Computed values

compound, case, functional, remark, result
low-cristobalite SiO2(101) with 4.9 single silanol groups per square nanometre, "reaction Ga-O-H* + HfCl4 → Ga-O-HfCl3* + HCl (next cycle's ligand exchange; following O-H* + GaMe3 → O-GaMe2* + CH4 and then O-GaMe2* + H2O → O-GaMe(OH)* + CH4 and then O-GaMe(OH)* + H2O → O-Ga(OH)2* + CH4; the grafted Ga is bonded to one O and one OH of the surface), surface cell area 1.63 nm²", transition-state theory on HSE06-D3(BJ)//r²SCAN+rVV10, r2SCAN+rVV10 missed its lab check on barriers; the products lie above the transition state, "log10[k(100 °C)/s⁻¹], starting from the adsorbed state -0.1; log10[k(200 °C)/s⁻¹], starting from the adsorbed state 2.7; log10[k(300 °C)/s⁻¹], starting from the adsorbed state 4.6; log10[k(400 °C)/s⁻¹], starting from the adsorbed state 5.9"
"H-covered Si(001)-2×1, calculated in a cell of four dimers", "reaction H* + H* → H2(g) (recombinative desorption) at the two atoms of one dimer (Si-H and Si-H), 1.18 nm² cell", transition-state theory on RPBE//r²SCAN+rVV10, r2SCAN+rVV10 missed its lab check on barriers, "log k (base 10, s⁻¹), 400 °C -5.1; log k (base 10, s⁻¹), 600 °C -0.8; log k (base 10, s⁻¹), 800 °C 1.9; log k (base 10, s⁻¹), 1000 °C 3.7"
clean silicon (001) surface with a 2×1 reconstruction, "reaction Si2H6(g) → Si2H5* + H* (dissociative adsorption) at neighbouring atoms of two dimers in one row (bare Ge and bare Ge), surface cell area 2.36 nm²", transition-state theory on HSE06-D3(BJ)//r²SCAN+rVV10, "r2SCAN+rVV10 missed its lab check on barriers; a state with two lone dangling bonds may have a lower, spin-polarized form", "log10[k(800 °C)/s⁻¹], starting from the adsorbed state 9.2; log10[k(1000 °C)/s⁻¹], starting from the adsorbed state 9.6"